Simulation summary

Within r2SCAN meta-GGA, ZnScS2 (space group R-3m) is found to have a formation energy from the elements of -1.35 eV per atom.

η-AuSn4 (space group Ccce) (+1.6% uniaxial strain along [100], other dimensions held) was studied in DFT (PBEsol), where its calculated bandgap equals 0.00 eV.